Computed values

| Formula | Case | Method | Remark | Quadrupole coupling C_Q of ¹⁷O [MHz] |
|---|---|---|---|---|
| a-InZnO (In:Zn = 1:1) | O atom (bonded to 4 Zn; 2.72 Å from the defect) at interstitial H (charge -1; as H on metal; nearest metals Zn at 1.6 Å, In at 1.9 Å, Zn at 2.2 Å, In at 3.2 Å and In at 3.2 Å) | LAK on r2SCAN geometries | such values missed their lab check; a learned potential made the glass; usually not the lowest form at this charge | 2.63 |